{"formula": "gaseous ReO2Cl3⁻", "case": "doublet, anion of: trichlorodioxorhenium", "xc": "ωB97X-D3(BJ)", "max. bond angle Cl-Re-O [degrees]": 120, "bond angle ∠(O–Re–O) [degrees]": 121}